DFT results

amorphous InGaZnO<sub>4</sub> with a low mass density of 5.24 g cm⁻³, H atom (of a hydroxyl; nearest O at 0.986 and 1.92 Å; its O has Zn at 2.12 Å (which has 4 O), In at 2.29 Å (5 O), In at 2.60 Å (6 O)) at interstitial H (charge +1; as a hydroxyl; nearest metals Zn at 2.6 Å, Zn at 2.6 Å, In at 2.8 Å, In at 2.9 Å and Ga at 3.2 Å) by LAK on r²SCAN geometries (remark: such values missed their lab check, which had only other elements; a learned potential made the glass) -> nuclear quadrupole coupling constant C_Q of ²H 0.236 MHz, EFG asymmetry parameter η 0.02
4H-SiC in P63mc, vacancy of C next to a vacancy of C, on the hexagonal site of C and the quasi-cubic site of C, net spin 0 μB at charge +2 and 1 μB at charge +1 by DFT-r2SCAN (remark: such values missed their lab check) -> reorganisation energy λ for q = +2, starting at the q = +1 equilibrium geometry 0.48 eV, S<sub>HR</sub> in charge state +2, from the geometry of charge state +1 11, effective harmonic phonon energy of the q = +2 potential energy curve in the +2/+1 configuration coordinate diagram 39 meV, reorganisation energy λ for q = +1, starting at the q = +2 equilibrium geometry 0.53 eV, S<sub>HR</sub> in charge state +1, from the geometry of charge state +2 11, effective harmonic phonon energy of the q = +1 potential energy curve in the +2/+1 configuration coordinate diagram 43 meV
solid Ru3(CO)12, molecular crystal, space group P21/c, 4 formula units per primitive cell by rev-vdW-DF2 -> average Ru-C bond distance 1.926 Å, mean Ru-Ru bond length 2.885 Å, shortest intermolecular oxygen–carbon contact distance 3.16 Å, shortest intermolecular O···O distance 2.94 Å, shortest intermolecular C···C distance 3.59 Å, shortest intermolecular ruthenium–oxygen contact distance 4.06 Å
α-quartz SiO<sub>2</sub>, defect pair of a vacant oxygen site and an aluminum dopant on a silicon site (Va<sub>O</sub>–Al<sub>Si</sub>), charge +1, C1 symmetry by RPBE at r²SCAN's lattice -> ⟨d(Al–O)⟩ over 3 O neighbors of the defect Al 1.691 Å
gas-phase reaction Ti(SiMe3)4 → Ti(SiMe3)3 + SiMe3 by ωB97M-V//PBE0-D3(BJ) (remark: not checked against measurements) -> bond strength as the dissociation enthalpy at T = 298 K 197.3 kJ mol⁻¹, free energy change ΔG for the reaction at 298 K, 1 bar 135 kJ mol⁻¹, free energy change ΔG for the reaction at 500 K, 1 bar 93 kJ mol⁻¹, free energy change ΔG for the reaction at 700 K, 1 bar 52 kJ mol⁻¹
orthorhombic Ni<sub>2</sub>Si in #62, silicon atoms randomly occupying nickel lattice sites, 3.1 per 100 lattice sites, or 5% of the Ni sites by DFT-PBEsol -> rms displacement u<sub>rms</sub> of atoms from their lattice sites 0.12 Å, largest principal strain against the perfect crystal at equal volume (in any cell, uncertain by up to 2 points) 1.2 %
CoSi<sub>2</sub>(111) (bare, Si-Co-Si termination), C atom (in CH3Al; bonded to 3 H and Al) of reacted AlHMe2 (split into CH3Al (on Co and Si), H (on Co and Si) and CH3 (on Si)), coverage 0.91 per nm² by r²SCAN+rVV10 (remark: other products may be lower) -> bond length d(C-H) 1.09 Å, bond length d(C-Al) 1.95 Å, height above the topmost non-hydrogen atom of the adsorbate-free surface 3.1 Å
wurtzite AlN with Ca on 25% of the cation sites and Ge on 25% of the cation sites, stress-free, one quasi-random Al24Ca12Ge12N48 cell by DFT-HSE06 (remark: the same calculation in r2SCAN+rVV10 missed its lab check) -> k<sub>t</sub>^2 6.6 %
a-Ta<sub>2</sub>O<sub>5</sub> slab with 4.7 surface OH per nm², reaction [C5H7O2]* + Ru(tmm)(CO)3 → [C5H7O2]Ru(tmm)(CO)2* + CO (Ru(tmm)(CO)3 = tricarbonyl(trimethylenemethane)ruthenium) at a full inhibitor layer of acetylacetone (enol) (bound by Hacac + OH* → C5H7O2* + H2O; 3.1 per nm²), 1.27 nm² cell by r²SCAN+rVV10 (remark: not checked against measurements; one patch of a glass that a learned potential made; the slab has a lower form) -> reaction energy from the separated reactants to the adsorbed products 1.05 eV, overall reaction energy, separated reactants to separated products 1.06 eV
cubic Rh in #225, substrate-free layer, 0.66 nm thick, parallel to the (111) plane, 3 atomic layers by PBEsol on rescaled r²SCAN geometries (remark: not checked against measurements) -> energy ΔE above the bulk crystalline phase (T = 0 K) 0.618 eV per atom, effective surface energy γ<sub>eff</sub> at 0 K (excess energy per nominal area) 2.40 J m-2
the reaction H2O* + Br* → HBr* + OH* on Si-terminated tetragonal MoSi2(112) by harmonic transition-state theory on rev-vdW-DF2 (remark: this method missed its lab check on barriers) -> 300 °C reverse rate constant per site at unit coverages, log10(k/s⁻¹) 12.4
the bcc W(110) / 7 S atoms per nm² / bcc W(110) junction, listed from the bottom up, close-packed rows parallel by DFT-PBEsol (remark: the same calculation in r2SCAN missed its lab check; an idealized interface; the parted faces rebuild) -> interface-stack work of separation, weakest plane 3.75 J m-2
monoclinic ZrO<sub>2</sub> in #14, mercury dopant on a zirconium site (Hg<sub>Zr</sub>), net spin 1 μB at charge -1 and 0 μB at charge -2 by DD-r²SCAN (remark: one charge is never the lowest (negative U)) -> (2−/1−) defect level above the top of the valence band 1.69 eV, (2−/1−) defect level below the bottom of the conduction band 4.32 eV
amorphous Al2O3 on monolayer WSe2, model's 9 O atoms bonded to two Al in the amorphous Al2O3 in a stack by PBEsol on HSE06+D3(BJ) geometries (remark: atoms' shifts narrowly missed their lab check; one small model of the interface) -> average initial-state binding-energy shift ΔE<sub>B</sub> of the O 1s level from its mean in the interior of the amorphous Al<sub>2</sub>O<sub>3</sub> -1.03 eV, lowest initial-state O 1s BE shift with respect to the average line position inside the a-Al<sub>2</sub>O<sub>3</sub> -1.56 eV, max. initial-state O 1s BE shift (vs. mean BE inside the a-Al<sub>2</sub>O<sub>3</sub>) -0.24 eV
unimolecular decomposition of MoH<sub>2</sub>F<sub>3</sub>(g) to MoHF<sub>3</sub>(g) and H(g) by ωB97M-V//ωB97X-D3(BJ) (remark: not checked against measurements) -> bond strength (BDE, 0 K) 1.72 eV
monoclinic HfO<sub>2</sub> in #14, nickel interstitial (Ni<sub>i</sub>), charge -1, spin 1/2, about C1 symmetry, nucleus: Hf with 7 O at 2.04 to 2.29 Å, 4.24 Å from the atom with the most spin by DD-PBE0 on HSE06 geometries (remark: hardly checked against measurements for such a metal; this charge is never the stable one; the orbital term is left out, and may be large; the isotropic part lacks core polarization) -> ¹⁷⁷Hf isotropic hyperfine parameter a<sub>iso</sub> 43.5 MHz, ¹⁷⁷Hf anisotropic hyperfine parameter b (A∥ = a + 2b) 1.13 MHz
SbH<sub>2</sub>Br⁻(g) → SbH<sub>2</sub>⁻(g) + Br(g) by ωB97M-V//ωB97X-D3(BJ) (remark: not checked against measurements) -> energy of dissociation at 0 K 2.42 eV
gas-phase dissociation Te(iPr)Cl → TeCl + iPr by r²SCAN-D4//ωB97X-D3(BJ) (remark: not checked against measurements) -> bond strength (BDE, 0 K) 1.88 eV
bare Cu(111), C atom (bonded to 3 F and C; one of 2 alike) of intact adsorbed hexafluoroacetylacetone (enol), coverage 1.14 per nm² by r²SCAN+rVV10 -> shortest C-F bond distance 1.34 Å, maximum C–F bond length 1.35 Å, r(C-C) 1.52 Å, height above the topmost non-hydrogen atom of the adsorbate-free surface 3.0 Å
(111) surface of silicon with one F atop every top-layer Si atom, etch step (*Si)3SiF + CF2(g) → (*Si)2SiF-CF2-*Si (CF2 inserting into the Si-Si back bond), 1.15 nm² cell by rev-vdW-DF2//r²SCAN+rVV10 (remark: r2SCAN+rVV10 missed its lab check on barriers) -> intrinsic activation energy (relative to the adsorbed reactant) 0.17 eV, E<sub>TS</sub> relative to the separated reactants 0.04 eV, backward reaction barrier 1.03 eV, E<sub>a</sub>,overall (largest rise from any state to a later one) 0.17 eV
H<sub>2</sub>S on amorphous Si<sub>3</sub>N<sub>4</sub> (4.3 F and 4.3 NH per nm²), coverage 0.86 per nm², intact by RPA@PBEsol//r²SCAN+rVV10 (remark: not checked against measurements; one small patch, and a learned potential made the glass; the surface is metastable, as it has a lower form) -> adsorption energy, negative when adsorption is favourable -0.31 eV
Si-N bond breaking by H<sub>3</sub>PO<sub>4</sub>(aq) in SiCN modeled as a Si(NH<sub>2</sub>)<sub>3</sub>-N(CH<sub>3</sub>)<sub>2</sub> cluster, 3 further explicit waters, etchant at 1 mol/L, associative path by PBE0-D3(BJ)/SMD//B3LYP-D4 (remark: this method missed its lab check; the change with temperature is unreliable; probably overstates the barrier, as another protonated group would leave first; ωB97M-V's Si-N barriers are far below those from measured etch rates) -> per-bond log10 TST rate (rate in s⁻¹) for 1 M etchant at T = 80 °C 6.0, per-bond log10 TST rate (rate in s⁻¹) for 1 M etchant at T = 160 °C 7.4
bare Mo(110) slab, O atom (in CH3OS; bonded to S, and to Mo of the surface) of reacted MeSO3H (split into CH3OS (on Mo), O (on Mo) and OH (on Mo)), coverage 0.89 per nm² by RPBE ΔSCF on r²SCAN+rVV10 geometries (remark: not checked against measurements; other products may be lower) -> core-level O 1s binding-energy shift (relative to O bonded to S in gaseous MeSO3H, after adding the adsorbate-free surface's work function) -3.32 eV
a-Al<sub>2</sub>O<sub>3</sub> slab with 7.2 surface OH per nm², reaction MoOF4 → MoOF3* + F* at a full inhibitor layer of (dimethylamino)trimethylsilane (bound by SiMe3(NMe2) + H* → SiC3H9* + C2H7N; 2.7 per nm²), less one molecule per cell,, 1.11 nm² cell by HSE06-D3(BJ)//r²SCAN+rVV10 (remark: not checked against measurements; one patch of a glass that a learned potential made; the slab has a lower form) -> reaction energy from the separated reactants to the adsorbed products -1.05 eV
Cl on O's site in amorphous Ga-Zn oxide (Ga:Zn = 1:2), at an O site originally bonded to Ga at 1.89 Å, Zn at 1.96 Å, Zn at 2.01 Å, Zn at 2.02 Å, Fermi level at the conduction band minimum, against ½Cl2 and ½O2 by DFT-r2SCAN (remark: a learned potential made the glass; not checked against measurements; one site in one model; in a larger cell the conduction band may take its electrons; the ion has left its site, so it's more like an interstitial near a neutral vacancy; includes a lasting rearrangement of the glass) -> energy required to form the defect in charge state -1 2.60 eV
[Mn(H<sub>2</sub>O)<sub>6</sub>]³⁺(aq) + Cl⁻(aq) ⇌ [MnCl(H<sub>2</sub>O)<sub>5</sub>]²⁺(aq) + H<sub>2</sub>O by ωB97M-V/C-PCM//B3LYP-D4 with no outer waters (remark: the same calculation in ωB97M-V/SMD missed its lab check) -> log K for binding at 25 °C 19.2
clean NiSi(010) (Pnma setting, b the shortest axis), Si atom (in C6H18N3Si; bonded to 3 N, and to Si of the surface) of reacted SiH(NMe2)3 (split into C6H18N3Si (on Si) and H (on Ni)), coverage 0.89 per nm² by r²SCAN ΔSCF on r²SCAN+rVV10 geometries (remark: its lab check passed, but had no case like this; the thin slab distorts; the surface is metastable, as it has a lower form; other products may be lower) -> silicon 2p3/2 electron binding energy below the Fermi level after calibration against a single experimental peak 101.47 eV, E<sub>B</sub>(Si 2p3/2) − E<sub>B</sub>(substrate Si 2p3/2) 1.91 eV, Si 2p3/2 BE shift from the substrate line (initial-state part only) 0.97 eV, Si 2p3/2 final-state shift vs. the substrate line 0.94 eV
amorphous SiO<sub>2</sub> network averaging 1/6 OH group per Si atom (model stoichiometry Si<sub>36</sub>O<sub>75</sub>H<sub>6</sub>), reaction Si-O + HCl → Si-Cl + H-O of one molecule with one Si-O bond, at one 1.64 Å bond picked as typical, with the attacked Si bonded to 4 O, and the leaving O to 2 Si at an angle of 132° to the bond by transition-state theory on r²SCAN+rVV10 (remark: not checked against measurements; the glass is a bond-switching model; may be several orders of magnitude too high; the highest of 2 saddles; no tunnelling or back reaction) -> lg k at 25 °C (rate constant k in s⁻¹, reactant molecule already beside the bond) -20.0
initially bare TiN(100), after adsorbing 5.6 O per nm², reaction H2O(g) → O(surface) + H2(g), 0.71 nm² cell by r²SCAN+rVV10 (remark: not checked against measurements; a rebuilt layer, which a real surface needn't reach) -> mean ΔE<sub>rxn</sub> from zero up to this coverage -0.99 eV
CH<sub>2</sub>NC* → CH<sub>2</sub>* + CN* reaction on silicon-terminated MnP-type RhSi(011) (axes b < a < c) by optB88-vdW//rev-vdW-DF2 (remark: the same calculation in rev-vdW-DF2 missed its lab check) -> forward activation barrier from the adsorbed reactant 1.30 eV
gas-phase dissociative ionization e⁻ + SiMe2(NH2)2 → SiMe(NH2)2 + CH3⁺ + 2 e⁻ by CCSD(T)//ωB97X-D3(BJ) (remark: not checked against measurements) -> thermodynamic threshold energy at 0 K 13.77 eV
gas-phase dissociation nOctSH → CH3CH2CH2CH2CH2CH2CH2 + CH2SH, parent molecule: 1-octanethiol by PBE0-D3(BJ)//ωB97X-D3(BJ) (remark: not checked against measurements) -> bond strength (BDE, 0 K) 3.39 eV